First-principles data

compound  symmetry  case  theory  remark  result
β-silicon nitride  -  interstitial Ta (Ta_i), total magnetic moment 2 μB for q = +3 and 3 μB for q = +2  HSE06 hybrid DFT  such values missed their lab check  emission FWHM at 0 K for electron capture in charge state +3 0.50 eV
rhombohedral YOF  R-3m  Bi on Y's site  r2SCAN meta-GGA  -  shortest Bi–O separation, defect charge +2 2.06 Å; Bi off-site displacement, q = +2 0.11 Å; shortest Bi–O separation, defect charge +1 2.17 Å; Bi off-site displacement, q = +1 0.12 Å
Ru(0001) fully covered with fcc-site H  -  C atom (in C12H33HfN4, which has no bond to the surface; bonded to 3 H and N; C-N 1.45 Å; one of 3 alike) of reacted Hf(NEtMe)4 (turned into C12H33HfN4 (with H from the slab, with no bond to the surface)), surface concentration Γ = 0.63 nm⁻²  r²SCAN on r²SCAN+rVV10 geometries  other products may be lower; the hole is probably overscreened in this small cell; a charge-transfer final state, so the main line may lie higher  Bader charge of C with the core hole (hole charge included) -0.82 e; number of electrons gained by the adsorbate on core-hole formation from Bader analysis, which overestimates the charge transfer 0.63
bare (111)-oriented aluminum surface  -  ordered monolayer of the carboxylic acid C12H24O3 (R-COOH → RCOO* + ½ H2, R = 11-hydroxyundecyl), areal density 4.15 nm⁻², 2-molecule supercell  rev-vdW-DF2  this kind of calculation missed its lab check; such tilts were far too large  average cant angle of the tails, measured from the surface normal 43 °
polar orthorhombic (Pca21) HfO2 with Lu on 6.25% of the cation sites and compensating vacancies on 1.56% of the O sites  -  (111) film at -2% biaxial strain, one quasi-random Hf30Lu2O63 cell  r2SCAN meta-GGA  not checked against measurements  unit-cell parameter a 5.203 Å; cell length b 5.005 Å; c-axis lattice constant 5.061 Å
TS2 for aqueous cleavage of the Si-Si bond of Si(OH)3-SiF3 (silicon cluster model) by HF  -  3 further explicit waters, etchant at 1 mol/L, associative path; at this point: Si-Si breaks  B3LYP-D4/C-PCM  -  interatomic distance r(Si-Si) for the bond to the departing group 2.949 Å; magnitude of the imaginary vibrational frequency 106 1/cm
Ga2O3 in the amorphous state  -  O atom (bonded to 3 Ga; 3.48 Å from the defect) at interstitial H (charge -1; as a hydroxyl; nearest metals Ga at 2.4 Å, Ga at 2.5 Å, Ga at 2.7 Å, Ga at 3.3 Å and Ga at 3.3 Å)  r2SCAN meta-GGA  such values missed their lab check; a learned potential made the glass; metals trap two of the electrons; includes a lasting rearrangement of the glass  ¹⁷O quadrupolar coupling constant C_Q 4.73 MHz; EFG asymmetry parameter η 0.37
hydroxyl-terminated monoclinic HfO2(-111) with 2.3 terminal and 2.3 bridged OH per nm²  -  band of the Hf-Cl stretch of Cl bonded to Hf (mixed with the skeletal bend at Hf bonded to two Cl and three O; 2 modes per cell) at the reacting site before the step (O)2HfCl2* + H2O → (O)2HfCl(OH)* + HCl (earlier: HfCl4 binds at O-H and loses Cl as HCl, then the grafted group loses Cl as HCl to another O-H), supercell cross-section 1.3 nm²  r²SCAN+rVV10  -  bond length averaged over the stretching bonds 2.345 Å; interatomic force constant along the bond axis, from the Cartesian Hessian 14.1 eV/Å²
ZrSiO4  I41/amd  Al on Si's site next to interstitial H, charge -1, spin 1/2, about C1 symmetry, nucleus: O with 1 H at 0.98 Å, 1 Al at 1.78 Å and 2 Zr at 2.25 to 2.35 Å, 2.25 Å from the atom with the most spin  PBEsol on HSE06 geometries  this charge is never the stable one  ¹⁷O A_iso 3.27 MHz; A_dip(¹⁷O) (A∥ = A_iso + 2A_dip) -1.05 MHz; ¹⁷O quadrupolar coupling constant CQ -5.69 MHz; integrated spin magnetization in the atom's Voronoi volume 0.020 electrons
α-cristobalite SiO2 cut along the (101) plane and hydroxylated to 4.9 Q³ Si–OH groups per nm²  -  etch step (*NH)Si(CH3)3 + HF(g) → *NH2 + SiF(CH3)3(g) (HF breaking the last Si-N back bond), supercell cross-section 1.63 nm²  transition-state theory on HSE06-D3(BJ)//r²SCAN+rVV10 with a CCSD(T) cluster correction  r2SCAN+rVV10 missed its lab check on barriers; a higher saddle may lie on the way; the saddle covers only a later part of the step; this method's largest rise lies between other states  log10 k (k in s⁻¹, reaction from the adsorbed state, 25 °C) 3.3; log10 k (k in s⁻¹, reaction from the adsorbed state, 250 °C) 7.3; log10 k (k in s⁻¹, reaction from the adsorbed state, 600 °C) 9.5
amorphous Ga-Zn-O with Ga:Zn = 1:5  -  Zn atom (bonded to 4 O at 1.88 to 2.10 Å), non-defective cell, melt-quench realization 7  LAK on r²SCAN geometries  such values missed their lab check; a learned potential made the glass  ⁶⁷Zn NQCC (C_Q) -24.0 MHz
bare GaN(10-10)  -  ordered monolayer of the thiol C6H5F9S (R-SH → RS* + H*, R = 1H,1H,2H,2H-perfluorohexyl, H* on a surface anion), 3.04 molecules per nm², 1 per cell  rev-vdW-DF2  this kind of calculation missed its lab check; such tilts were far too large  tail tilt angle θ from the surface normal 45 °